Q: What does r2SCAN give for an O atom (bonded to 3 In and 1 Ga; 3.18 Å from the defect) at an O vacancy holding two H (charge 0; as two H on metals; the missing O was bonded to 3 In and 1 Zn; nearest metals In at 2.1 Å, In at 2.1 Å, In at 2.1 Å, In at 3.3 Å and In at 3.8 Å) in amorphous In-Ga-Zn oxide (In:Ga:Zn = 4:1:1) (remark: not checked against measurements; a learned potential made the glass; includes a lasting rearrangement of the glass; with the core hole its sign may differ)?
A: The O 1s BE shift (initial state only) vs. mean O BE of the defect-free film is 0.22 eV and the change in the atom's initial-state O 1s binding energy on introducing the defect is -0.07 eV.

Task: estimate the ωB97M-V/SMD//B3LYP-D4 with no outer waters result for [Co(C₃H₂O₄)(H₂O)₄] in water (octahedral, quartet, ligand bound by 2 carboxyl O; ligand, in any protonation state: malonate).
Answer: HOMO energy level (E_HOMO) -9.515 eV, LUMO energy (may be a diffuse state) 0.528 eV, continuum solvation energy -331.6 kJ mol⁻¹ and total dipole μ_tot 25.00 D

Task: estimate the transition-state theory on r2SCAN+rVV10 result for the reaction Zr(NMe2)4 → C8H23N4Zr* + H* (by C-H scission, on the surface's metal atoms; Zr(NMe2)4 = tetrakis(dimethylamido)zirconium) at a full inhibitor layer of aniline (bound by aniline → C6H6N* + ½ H2; 4.5 per nm²) on TiN(100) (clean surface) (in-plane cell area 1.78 nm², pressure of the gas 10 Pa) (remark: not checked against measurements; a higher saddle may lie on the way; an unconfirmed saddle; with estimated vibrations).
Answer: log10 of the reverse rate constant in s⁻¹ at 250 °C 7.8 and lg of the reactive collision probability at the surface at 250 °C -33.6

Q: What does r2SCAN+rVV10 on rescaled rev-vdW-DF2 geometries give for Mg substituting for one Si atom at a depth of 0.5 Å in Si-terminated tetragonal WSi₂(112) (remark: the same calculation in rev-vdW-DF2 missed its lab check on pure metals)?
A: The E_sub (Mg replacing Si, solid Mg and Si as references) is -0.15 eV and the segregation energy ΔE_seg referenced to a like site 4.4 Å beneath the surface (negative values favour this site) is -1.62 eV.

Q: What does r2SCAN molecular dynamics give for one impact of a neutral 8 eV He atom on bare (100) face of W (normal incidence, impact parameters 1.45 Å to top-layer W and 1.35 Å to W at depth 1.5 Å, slab at 0 K, depth measured from the topmost host atom, positive inward) (remark: one trajectory, not a mean)?
A: The increase in potential energy at t = 18.9 fs is 4.31 eV, the increase in potential energy at t = 24.3 fs is 5.80 eV, the increase in potential energy at t = 56.8 fs is 6.43 eV, the increase in potential energy at t = 87.4 fs is 4.22 eV, the increase in potential energy at t = 102.3 fs is 3.04 eV and the increase in potential energy at t = 111.4 fs is 2.81 eV.

Q: What does LAK on r2SCAN geometries give for an O atom (bonded to 2 In and 1 Ga at 1.83 to 2.13 Å) in low-density amorphous structure of InGaZnO₄ at 5.53 grams per cubic centimetre (non-defective cell, melt-quench realization 4) (remark: such values missed their lab check; a learned potential made the glass)?
A: The electric quadrupole coupling constant C_Q of the O-17 nucleus is 5.47 MHz.

Q: What does PBEsol give for Zr on a lattice site adjacent to a vacancy (ZrAu–VAu) in Au (in the most stable geometry along its diffusion pathway) (remark: this method missed its lab check)?
A: The lowest principal value of the force dipole tensor (positive when it dilates the crystal) is -4.2 eV, the P_2, elastic dipole tensor eigenvalue with P_1 ≤ P_2 ≤ P_3 (positive for expansion) is -4.1 eV and the maximum eigenvalue of the elastic dipole tensor P_ij (positive = expansive) is -4.1 eV.

Task: estimate the transition-state theory on rev-vdW-DF2//r2SCAN+rVV10 result for the reaction O-H* + HfCp(NMe2)3 → O-Hf(C5H5)(NMe2)2* + HNMe2 (HfCp(NMe2)3 = (cyclopentadienyl)tris(dimethylamido)hafnium) at a full inhibitor layer of methanesulfonic acid (bound by MeSO3H + OH* → CH3SO3* + H2O; 4.2 per nm²), less one molecule per cell, on amorphous HfO2 with 6.7 OH per nm² (1.19 nm² cell, gas at 10 Pa) (remark: not checked against measurements; a spectator ligand has slipped on or left its metal; an unconfirmed saddle; one patch of a glass that a learned potential made; the reference layer relaxed to a lower form; with estimated vibrations).
Answer: activation energy for reaction out of the adsorbed state from the Arrhenius equation at 250 °C 1.50 eV, log10 of the forward rate constant from the adsorbed state (s⁻¹) at 250 °C -6.4 and lg of the reactive collision probability at the surface at 250 °C -20.9

Task: estimate the B3LYP-D4/C-PCM result for the intermediate in the aqueous cleavage of the Ge-O bond of GeH(GeH3)2-OH (a cluster model of germanium) by H3PO4 (3 further explicit waters, etchant at 1 mol/L, associative path; at this point: adduct).
Answer: length of the Ge–O bond to the leaving group 2.520 Å

Q: What does ωB97M-V/SMD//B3LYP-D4 give for the second transition state in the aqueous cleavage of the Al-O bond of Al(OH)2(H2O)-OSi(OH)3 (a cluster model of a silicate of Al) by NH2OH (by its O) (3 further explicit waters, etchant at 1 mol/L, a path on which the metal first binds the new group; at this point: 2 H transfers)?
A: The Wiberg bond index of the Al–O bond to the leaving group is 0.37, the partial charge on the central Al from IAO population analysis is 1.44 e and the leaving O atom charge (IAO) is -0.99 e.

Task: estimate the rev-vdW-DF2//r2SCAN+rVV10 result for HF on the clean rutile SnO₂(110) surface (coverage 0.78 per nm², reacted: split into F (on Sn) and H (on O), 1 F-H bond opened) (remark: not checked against measurements; depends on the slab's thickness).
Answer: reaction energy for chemisorption from the gas, with reaction at the surface (negative = exothermic) -1.93 eV

Task: estimate the r2SCAN ΔSCF result for an In atom (with a share of the trapped electrons; neighbours O at 2.16, 2.22, 2.25, 2.32 and 2.33 Å; nearest metal In at 2.88 Å; 1.8 Å from the defect) at an O vacancy (charge 0; the missing O was bonded to 3 In; nearest metals In at 1.7 Å, In at 1.8 Å, In at 2.2 Å, In at 3.2 Å and Ga at 3.6 Å) in amorphous oxide with a metal composition of In:Ga:Zn = 3:1:1 (remark: not checked against measurements; a learned potential made the glass).
Answer: In 3d chemical shift in binding energy, referenced to the average of all In sites in the defect-free film -0.35 eV

Task: estimate the r2SCAN+rVV10//rev-vdW-DF2 result for the reaction SiH2I2* → SiHI2* + H* on Si-terminated TaSi2(10-12) (remark: the same calculation in rev-vdW-DF2 missed its lab check; it probably has a faster way to split; no saddle was found on the path).
Answer: barrier along the proposed path, relative to the adsorbed reactant 0.01 eV and maximum energy along the proposed reaction path, relative to the gas-phase reactant -1.14 eV

Task: estimate the r2SCAN molecular dynamics result for the recoil ejection of Si(OH) from the surface of Si(100)-(2×1), with one OH and one H on each dimer, and every OH on the same side of the row (kick along the outward normal to the group Si(OH) as a whole, which has 3 Si-Si bonds to the surface and whose Si lies 2.04 Å below the highest atom, 1.18 nm² cell at 0 K, one trajectory after a recoil of 8.674 eV).
Answer: increase in potential energy at t = 8.67 fs 0.99 eV, increase in potential energy at t = 19.17 fs 3.08 eV, increase in potential energy at t = 29.67 fs 4.66 eV, increase in potential energy at t = 43.17 fs 5.52 eV, increase in potential energy at t = 59.67 fs 5.69 eV and increase in potential energy at t = 79.17 fs 6.18 eV

Q: What does RPBE + dilute-defect thermodynamics give for HfSi [#62] (Si-rich by 0.2 at.%) (remark: the same calculation in r2SCAN missed its lab check on diffusion in compounds; a lower path may exist)?
A: The total effective activation energy Q_b for diffusion parallel to the b axis by the Si antisite/vacancy defect pair at 300 °C, sum of formation and migration terms is 3.02 eV and the apparent activation energy for b-axis diffusion at 300 °C, Hf interstitial mechanism, formation plus migration is 10.68 eV.

Task: estimate the r2SCAN result for the Σ13 (431)[-111] symmetric tilt grain boundary in fluorite NiSi2 (remark: not checked against measurements).
Answer: grain boundary energy (γ_gb) 0.985 J/m² and excess volume divided by interface area, δV 0.37 Å

Task: estimate the r2SCAN+rVV10 result for tBuSH adsorbed on α-cristobalite SiO2(101) with 4.9 single silanols per nm² (coverage 0.61 per nm², intact).
Answer: length of the shortest O-H···S H-bond, measured from the surface H atom to the acceptor 2.18 Å and largest change in S-C bond length on adsorption 0.011 Å

Q: What does HSE06 (relaxed in HSE06) give for interstitial F in amorphous In-Ga-Zn oxide (In:Ga:Zn = 2:1:2) (at a site where it rests at charge -1 as a fluoride ion, with F bonded to In at 2.13 Å, In at 2.32 Å, Fermi level at the conduction band minimum, against ½F2) (remark: a learned potential made the glass; not checked against measurements; one site in one model)?
A: The E_form, charge state -1 is -3.00 eV.

Task: estimate the rev-vdW-DF2 result for the reaction Al(N(CH3)2)3Cl* → Al(N(CH3)2)2Cl* + N(CH3)2* on Al/Ir-terminated IrAl(110) (remark: this method missed its lab check; DFT didn't follow the whole path).
Answer: activation energy from the adsorbed reactant 0.59 eV

Task: estimate the LAK on r2SCAN geometries result for a Zn atom (bonded to 4 O; 2.36 Å from the defect) at interstitial H (charge +1; as a hydroxyl; nearest metals Ga at 2.3 Å, Zn at 2.4 Å, Zn at 2.5 Å, Zn at 2.6 Å and In at 3.1 Å) in amorphous oxide with a metal composition of In:Ga:Zn = 1:1:2 (remark: such values missed their lab check; a learned potential made the glass).
Answer: C_Q(⁶⁷Zn) -16.9 MHz

Task: estimate the r2SCAN+rVV10 result for C₂H₆ on (2×1) Si₀.₅Ge₀.₅(100) with the dimer dangling bonds saturated by chlorine, one Cl per dimer atom (undissociated, 0.82 molecules/nm²) (remark: one random arrangement of the alloy).
Answer: closest nonbonded contact between adsorbate H and surface Cl 3.12 Å, largest change in C-H bond length on adsorption 0.002 Å and largest adsorption-induced change in C-C bond length 0.000 Å

Q: What does RPBE//r2SCAN+rVV10 give for the removal of one surface atom as PtCl2(g) on Cl-covered Pt(111) at a coverage of 11.2 Cl atoms/nm², starting from the clean surface (surface unit cell of 0.80 nm²) (remark: not checked against measurements; a rebuilt layer, which a real surface needn't reach; an upper bound)?
A: The energy of removal at the most favourable site found, using surface ligands where any are needed is 1.08 eV.

Q: What does r2SCAN + a Boltzmann size-effect model give for Pt₅AgSi [#123] ((101) single crystal, transport along [010], fully diffuse surface scattering (p = 0)) (remark: not checked against measurements; its bulk resistivity comes from a calculation that missed its lab check)?
A: The resistivity of a 5 nm wide square wire at 295 K is 32.1 micro-ohm cm, the resistivity of a 10 nm wide square wire at 295 K is 22.5 micro-ohm cm and the resistivity of a 20 nm wide square wire at 295 K is 17.4 micro-ohm cm.

Q: What does PBEsol ΔSCF on r2SCAN+rVV10 geometries give for an N atom (bonded to 2 C and Sn; one of 2 alike) of intact adsorbed Sn(NMe2)4 on 0.5 ML O(3-fold hollow)/Mo(110)-(2×1) (coverage 0.89 × 10¹⁴ cm⁻²) (remark: its lab check passed, but had no case like this; the hole is probably overscreened in this small cell)?
A: The N 1s binding energy (referenced to the Fermi level, calibrated to one measured line) is 398.04 eV.